{"formula": "single oxygen vacancy near the interface between (100)-oriented orthorhombic Hf0.5Zr0.5O2 and the amorphous Al2O3 beneath it", "case": "4.2 Å from interface 1 in a-Al2O3, coordinated by 3 Al", "xc": "HSE", "remark": "one site in one model; this method missed its lab check", "isotropic 27Al hyperfine parameter at the most spin-polarized atom in charge state +1 [MHz]": 811.8}